First-principles data

AlB2-type ZrB2, P_B, on 1 of 16 sublattice sites | MS1 (remark: doubtful: it includes the strain energy of another functional's geometry) | energy of substitution: 2.23 eV
Cd4HgZn2S7 (space group Cm, monoclinic), Sb_S (site 3 of 7), on 1 of 21 sublattice sites | PET-OMat-S+D3(BJ) (machine-learned potential) | energy of substitution: 2.62 eV
α-Ge3N4, Li_Ge (site 1 of 2), on 1 of 12 sublattice sites | MACE-MPA-0 (machine-learned potential) | energy of substitution: 4.20 eV
La3SnO (space group R-3m, rhombohedral), N_O, on 1 of 7 sublattice sites | hybrid DFT (HSE06) | energy of substitution: 2.42 eV